DFT results

Formula & Space group & Theory & Result \\
\hline
Rb$_{3}$CsI$_{4}$ & Pm$\bar{3}$m, no. 221 & HSE06 hybrid DFT & calculated direct gap E$_{g}$^dir 4.86 eV; calculated SOC-corrected band gap 4.53 eV; calculated min. direct gap (incl. SOC) 4.53 eV \\
Hg$_{3}$PdCs & Pm$\bar{3}$m, no. 221 & r2SCAN meta-GGA & λ$_{dip}$ (reflectance) 530 nm; dip reflectivity R$_{dip}$ 34 % \\
WLi$_{6}$As$_{4}$ & P6$_{3}$mc, no. 186 & r2SCAN meta-GGA & volume per atom 19.2 Å³ per atom \\
NaPuF5 & P-1 & r2SCAN meta-GGA & net magnetization 0.48 T \\
PuInSc$_{2}$O$_{8}$ & Cmmm, no. 65 & r2SCAN+U & In NQCC (absolute value) 330 MHz; maximum indium nuclear quadrupole resonance (NQR) frequency 53.6 MHz \\
Au$_{2}$LaAs$_{2}$ & Cmcm, no. 63 & r2SCAN meta-GGA & mean ε2 over 800–2500 nm (interband only, no Drude term) 22 \\
InScY$_{2}$ & Imm2, no. 44 & r2SCAN meta-GGA & unscreened Drude ħω_p 2.94 eV; smallest principal Drude plasma energy ħω_p 2.51 eV; first (lowest) plasmon energy 12.49 eV; solar-weighted absorptance of an optically thick sample 45 %; visible light transmittance of a 10 nm film 26 %; spectral extent of optical hyperbolicity 0.00 eV \\
RuNbTi$_{2}$ & P4/mmm, no. 123 & r2SCAN meta-GGA & CIELAB lightness L* 80; CIELAB a* -1; CIE b* -3; colour coordinate C* (CIELAB) 3 \\